Task: estimate the RPBE-D3//r²SCAN+rVV10 result for GaMe3 adsorbed on bare α-Al2O3(0001) (coverage 0.73 per nm², reacted: split into GaCH3 (on O) and 2 × CH3 (on Al), 2 Ga-C bonds opened) (remark: not checked against measurements; other products may be lower).
Answer: reactive adsorption energy from the gas (negative if exothermic) -2.62 eV

Q: What does harmonic transition-state theory on RPBE//rev-vdW-DF2 give for Al–F bond cleavage in adsorbed Al(CH3CH(CH2)CH3)F to give adsorbed Al(CH3CH(CH2)CH3) and F on Al/Ir-terminated IrAl(110)?
A: The log10 of the forward rate constant in s⁻¹ (200 °C) is 4.7, the log10 of the forward rate constant in s⁻¹ (300 °C) is 6.2, the log10 of the forward rate constant in s⁻¹ (400 °C) is 7.2 and the log10 of the backward rate constant in s⁻¹ (300 °C, per site at unit coverages) is 11.3.

Q: What does DFT-r2SCAN give for an O atom (bonded to 1 In and 2 Ga; 3.51 Å from the defect) at interstitial H (charge -1; as H on metal; nearest metals Zn at 1.7 Å, In at 2.1 Å, Zn at 2.9 Å, In at 2.9 Å and Ga at 3.3 Å) in low-density a-InGaZnO4 (ρ = 4.75 g/cm³) (remark: such values missed their lab check; a learned potential made the glass; usually not the lowest form at this charge)?
A: The quadrupole coupling C_Q of ¹⁷O is 5.58 MHz and the field-gradient asymmetry η is 0.52.

Task: estimate the DFT-r2SCAN result for rhombohedral InGaZnO4 (R3m) with Nb substituting for 11.1% of the In (1.4×10²¹ dopants per cm³) (gallium and zinc occupying different crystal layers, neutral dopant superlattice, r2SCAN cell parameters of the undoped host, site symmetry m (Cs), SOC excluded) (remark: not checked against measurements; another form is close in energy, and other methods may prefer it).
Answer: mean energy of the second-lowest minority-spin Nb d level in the conduction band (above the valence band edge) 4.49 eV, bottom of the second-lowest minority-spin Nb d level in the conduction band (above the valence band edge) 4.28 eV, top of the second-lowest minority-spin Nb d level in the conduction band (above the valence band edge) 4.68 eV, filling of the second-lowest minority-spin Nb d level in the conduction band 0.0 % and share on Nb of the second-lowest minority-spin Nb d level in the conduction band 56 %

Q: What does r²SCAN+rVV10 give for polar o-Hf0.5Zr0.5O2 with 6.25% of the cations replaced by Ba and 3.12% of the O sites left vacant as compensation (coherently strained (111) film, +2% biaxial, disorder represented by one Hf15Zr15Ba2O62 quasirandom cell, single ferroelectric domain, 1-axis long, 3-axis parallel to the fluorite-referenced polarization) (remark: not checked against measurements; the polar phase is strongly distorted)?
A: The piezoelectric constant e31 is -1.57 C/m², the piezoelectric constant e32 is -1.86 C/m², the piezoelectric constant e15 is -0.20 C/m² and the piezoelectric constant e24 is 0.44 C/m².

Q: What does HISS give for an extra carbon atom in an interstitial position near the SiO2/SiC(11-20) boundary (4H polytype) (0.9 Å into the amorphous SiO2 from interface 1, bonded to 1 C + 1 O at charge +2, bonded to 1 O at charge -2) (remark: one site in one model; a metastable level in HSE06; includes a wider rearrangement of the stack; the same calculation in HSE06 missed its lab check)?
A: The transition level above valence band of 4H-SiC (+2/+1) is 1.26 eV.

Task: estimate the RPBE//rev-vdW-DF2 result for C2H4 on CH3C/Rh(111) at a precoverage of 6.0 CH3C/nm² (lateral cell area: 1.01 nm²) (remark: the same calculation in rev-vdW-DF2 missed its lab check on clean surfaces).
Answer: adsorption energy (negative if bound) 0.21 eV and change in adsorption energy from the clean surface (positive if weaker) 0.72 eV

Q: What does PBEsol + SOC + Landauer transport give for the Σ41 (443)[1-10] symmetric tilt grain boundary in bcc W (remark: the same calculation in r2SCAN missed its lab check)?
A: The specific resistance is 1.78 fΩ m², the mean electron reflection probability is 58.4 % and the Landauer conductance per area is 0.3287 ×10¹⁵ S/m².

Q: What does PBE0-D4//rev-vdW-DF2 give for solid Al(hfac)3 (hypothetical P21/c molecular crystal with 4 formula units in the primitive cell, packing taken from the Cr analog) (remark: the same calculation in rev-vdW-DF2 missed its lab check on differences between like compounds)?
A: The static sublimation energy (no vibrations) is 102.3 kJ/mol, the sublimation enthalpy at 298 K is 96.4 kJ/mol and the D4 dispersion part of the static sublimation energy is 126.1 kJ/mol.

Q: What does rev-vdW-DF2 give for substitutional Ti at the Ni site 1.7 Å below the Ni/Si-terminated NiSi(111) surface (indices refer to a cell with b < a < c) (remark: this method missed its lab check on pure metals)?
A: The substitution energy (Ti taken from solid Ti, Ni returned to ferromagnetic solid Ni) is 0.87 eV and the segregation energy (from the like site 4.0 Å deep, negative if this site is favored) is -0.25 eV.

Task: estimate the transition-state theory on HSE06-D3(BJ)//r²SCAN+rVV10 result for the reaction O-H* + MoCl5 → O-MoCl4* + HCl on amorphous SiO2 with 4.1 OH per nm² (1.45 nm² cell, gas at 10 Pa) (remark: not checked against measurements; one patch of a glass that a learned potential made; the slab has a lower form).
Answer: Arrhenius activation energy of desorption of the gaseous product (250 °C) 0.28 eV and log10 of the rate constant of desorption of the gaseous product in s⁻¹ (250 °C) 11.8

Task: estimate the r²SCAN on r²SCAN+rVV10 geometries result for a surface Hf atom (bonded to 5 O, and to F of the adsorbate; 1.4 Å below the adsorbate-free surface's top heavy atom) beside reacted XeF2 (split into Xe (on Hf) and 2 × F (on Hf)) on bare monoclinic HfO2(-111) (coverage 0.76 per nm²) (remark: other products may be lower).
Answer: Bader charge of Hf (ground state) 2.66 e and Bader charge of Hf (with the core hole, counting its charge) 2.82 e

Task: estimate the PBE0-D3(BJ)//ωB97X-D3(BJ) result for the gas-phase ion-pair formation e⁻ + Te(iPr)F → TeF⁻ + iPr⁺ + e⁻ (remark: not checked against measurements).
Answer: thermochemical threshold energy at 0 K 7.39 eV

Task: estimate the RPBE result for the (21-34) twin in hcp Ru (remark: the same calculation in r2SCAN missed its lab check).
Answer: grain boundary energy 1.833 J/m²

Q: What does r²SCAN ΔSCF give for an O atom (neighbours Ga at 1.86 Å (which has 5 O), Zn at 1.93 Å (4 O), Zn at 1.95 Å (5 O); 3.22 Å from the defect) at an O vacancy (charge +2; the missing O was bonded to 1 Ga and 3 Zn; nearest metals Ga at 2.5 Å, Zn at 2.6 Å, Zn at 2.7 Å, Zn at 2.8 Å and Ga at 3.6 Å) in amorphous gallium zinc oxide with an atomic Ga:Zn ratio of 1:1 (remark: not checked against measurements; a learned potential made the glass; includes a lasting rearrangement of the glass; without the cell's charged background, about 0.2 eV higher per unit of positive charge)?
A: The core-level O 1s binding-energy shift (relative to its element's mean in the defect-free film) is -1.02 eV.

Q: What does rev-vdW-DF2 give for Zn in place of one Ru atom 4.2 Å below the Ru/Si-terminated CsCl-type RuSi(110) surface (remark: this method missed its lab check on pure metals)?
A: The substitution energy (Zn taken from solid Zn, Ru returned to solid Ru) is 2.76 eV.

Q: What does r²SCAN+rVV10 give for (3-aminopropyl)triethoxysilane adsorbed on amorphous Si2N2O with 1.7 NH2, 3.4 OH and 3.4 NH per nm² (coverage 0.85 per nm², intact) (remark: one small patch, and a learned potential made the glass; the surface is metastable, as it has a lower form)?
A: The shortest hydrogen bond (O-H···N, from the surface's H to the acceptor) is 1.50 Å.

Task: estimate the transition-state theory on RPBE//r²SCAN+rVV10 result for the reaction O-H* + BCl3 → O-BCl2* + HCl (first ligand exchange) on Si(100)-2×1 surface with one OH and one H per dimer and all OH groups aligned on one side of the row (lateral cell size 1.18 nm²) (remark: r2SCAN+rVV10 missed its lab check on barriers).
Answer: log10 of the rate of crossing the barrier in s⁻¹ (from the gas at 1 Torr, per free site, 200 °C) -8.9, log10 of the rate of crossing the barrier in s⁻¹ (from the gas at 1 Torr, per free site, 300 °C) -7.2 and log10 of the rate of crossing the barrier in s⁻¹ (from the gas at 1 Torr, per free site, 400 °C) -6.0

Task: estimate the HSE06//r²SCAN+rVV10 result for the reaction O(surface) + F2(g) → 2 F(surface) + 1/2 O2(g) on fluorinated rutile SnO2(110), with 4.7 terminal F and 4.7 bridging F per nm², after replacing 0.8 O per nm² by 2 F each (1.29 nm² cell) (remark: not checked against measurements; a rebuilt layer, which a real surface needn't reach; sensitive to the slab's thickness).
Answer: mean reaction energy (from zero up to this coverage) -3.01 eV

Task: estimate the r²SCAN+rVV10 result for OH-terminated 4H-SiC(0001) (one OH per surface Si) with 12.2 OH/nm² replaced by F (A = 0.98 nm² per surface cell) (remark: a rebuilt layer, which a real surface needn't reach; on the hexagonally stacked one of this polytype's two terraces; the starting surface has a lower form).
Answer: mean Bader charge before the modification (surface Si bonded to 1 F of the added atoms) 3.03 e, mean Bader charge after the modification (surface Si bonded to 1 F of the added atoms) 3.04 e, mean length of the intact back bonds to C before the modification (surface Si bonded to 1 F of the added atoms) 1.874 Å and mean length of the intact back bonds to C after the modification (surface Si bonded to 1 F of the added atoms) 1.875 Å

Q: What does DD-PBE0 give for Cl interstitial in amorphous In-Ga-Zn-O (In:Ga:Zn = 1:3:6) (three-coordinate chloride site when q = -1, r(Ga–Cl) = 2.49 Å, r(Zn–Cl) = 2.53 and 2.70 Å, EC − EF = 0, ½Cl2 reference state) (remark: a learned potential made the glass; not checked against measurements; one site in one model)?
A: The formation energy (charge -1) is -1.46 eV.

Task: estimate the DFT-r2SCAN result for Re_Mo at the unstable stacking fault along the 1/2[1-11] slip path on (110) in Mo [Im-3m].
Answer: Bader charge of Re (on the site nearest the fault plane) -0.78 e, distance from Re to its nearest atom (on the site nearest the fault plane) 2.675 Å, Bader charge of Re (far from the fault) -0.83 e, distance from Re to its nearest atom (far from the fault) 2.725 Å and relaxation volume (far from the fault) -0.9 Å³

Task: estimate the transition-state theory on optB88-vdW//r²SCAN+rVV10 result for HfCl4 adsorbed on a full inhibitor layer of ethanol (bound by EtOH + OH* → C2H5O* + H2O; 5.6 per nm²) on Cu2O(100) with a bridging OH density of 5.6 nm⁻², as a model of the native oxide on Cu (slab cell with a surface area of 1.43 nm²) (remark: not checked against measurements; with estimated vibrations).
Answer: log10 of the rate constant of molecular desorption in s⁻¹ (150 °C) 12.3

Task: estimate the ωB97X-D3(BJ) result for the reaction of TaF5 with Si2H6 to form Ta(SiH3)F4 and SiH3F in the gas phase.
Answer: reaction entropy at 298 K and 1 bar 21.3 J/(mol K) and zero-point contribution to the reaction enthalpy 1.5 kJ/mol